r2SCAN gives O-deficient site (V_O) with added N close to the a-Al2O3/a-InGaZn4O7 interface (distance from interface 1 into the amorphous Al2O3: 1.9 Å) (remark: one site in one model; a metastable level in HSE06; the same calculation in HSE06 missed its lab check) a thermodynamic transition level ε(+1/0) relative to the valence band maximum of amorphous InGaZn4O7 of 0.69 eV.
r2SCAN predicts that vacant O site near the boundary between non-crystalline HfO2 and non-crystalline InGaZn4O7 (5.1 Å deep in the a-InGaZn4O7 layer measured from interface 2, bonded to 2 Ga and 2 Zn) (remark: one site in one model; one charge is only metastable; the glass itself may hold the carrier; the defect moves or rebonds away from this site; a lower structure may be missing; the same calculation in HSE06 missed its lab check) has a thermodynamic transition level ε(+2/0) relative to the valence band maximum of amorphous InGaZn4O7 of 2.06 eV.